DFT results

r²SCAN+rVV10 predicts that Ti3Ta2NbV3Ru3 in Cmm2 has a cell volume per atom of 15 A^3/atom.
DFT-HSE06 predicts that rhombohedral SrMgNH in R3m, #160 has a cell volume per atom of 15 A^3/atom.
DFT-PBEsol predicts that GaAl4P5 in I-4 (-0.5% biaxial strain in the (110) plane) has a cell volume per atom of 20 A^3/atom.
PET-MAD-S 1.6 (machine-learned potential) predicts that Be3Zn2SeTe4 in R3m (-1.5% uniaxial strain along [11-20]) has a cell volume per atom of 24 A^3/atom.
AM05 predicts that tetragonal Pt₃Ni₂Au in P4/mmm, #123 (at 2.5 GPa) has a cell volume per atom of 14 A^3/atom.
PET-MAD-S 1.6 (machine-learned potential) gives trigonal CdZn₅S₄Se₂ in P3m1, #156 a cell volume per atom of 22 A^3/atom.
DFT-HSE06 gives trigonal Pd₂Cd₃ in P3̄m1, #164 a cell volume per atom of 20 A^3/atom.
DFT-r2SCAN predicts that rhombohedral HfCoNiSi₃ in R3m, #160 (at 8 GPa) has a cell volume per atom of 14 A^3/atom.